Within DD-PBE0 on HSE06 geometries, Al on Hf's site next to interstitial Li in monoclinic HfO2 (space group P21/c) (charge +1, spin 1/2, about C1 symmetry, nucleus: O with 3 Hf at 2.05 to 2.12 Å, 4.93 Å from the atom with the most spin) is found to have an isotropic ¹⁷O HFCC of -2.63 MHz, an anisotropic ¹⁷O hyperfine coupling constant b (A∥ = a + 2b) of -2.45 MHz and a Voronoi spin population of the atom of 0.013 electrons.

Within DD-PBE0 on HSE06 geometries, a Mg atom occupying an Al lattice site paired with a Mg atom occupying an Al lattice site (Mg(Al)–Mg(Al)) in theta-aluminium oxide (charge +1, spin 3/2, on the Al site with 4 O at a mean 1.77 Å and the Al site with 6 O at a mean 1.93 Å, about C1 symmetry, nucleus: O with 1 Al at 1.88 Å and 2 Mg at 1.91 to 2.06 Å, with the most spin) is found to have an isotropic ¹⁷O HFCC of -17.2 MHz, an anisotropic ¹⁷O hyperfine coupling constant b (A∥ = a + 2b) of -43.7 MHz, a ¹⁷O nuclear quadrupole coupling e²Qq/h of -15.9 MHz and a Voronoi spin population of the atom of 0.888 electrons.